Formula, Method, Remark, Energy of the quartet relative to the doublet [kJ/mol]
gaseous Rh(NH2)3F3, PBE0-D3(BJ)//ωB97X-D3(BJ), spin-contaminated, 10.4